With DFT-r2SCAN, we obtain for the Si dangling bond with one Ge and two O back-bonds close to the interface between a SiO2 overlayer and Ge(001) (1.1 Å into the a-SiO2 layer from interface 2, EF at EV(Ge), reference: H2 molecules) (remark: one site in one model; not checked against measurements) a formation energy from the H-passivated site (charge +1) of 0.44 eV and a formation energy from the H-passivated site (charge -1) of 2.09 eV.